According to rev-vdW-DF2, adsorbed SiCl3CH3 on Ni–Si-terminated NiSi(010) (lattice constants ordered b < a < c) has a C-H bond length within the adsorbate of 1.10 Å, a C-Si bond length within the adsorbate of 1.84 Å and a longest Si-Cl bond length within the adsorbate of 2.07 Å.